Simulation summary

[rev-vdW-DF2] step Al(CH3CH(CH2)CH3)2(EtCp)* ⟶ Al(CH3CH(CH2)CH3)2* + (EtCp)* over Al-terminated NiAl(100) (remark: the path may not begin at the reactant's pose; further bonds break past the saddle): Al-C bond length in the transition state (breaking bond) = 2.50 Å, modulus of the imaginary harmonic frequency of the transition structure on a rigid slab = 335 cm^-1, q_Bader(ads) at the TS = -2.98 e, change in forward activation energy on including zero-point energy = -0.02 eV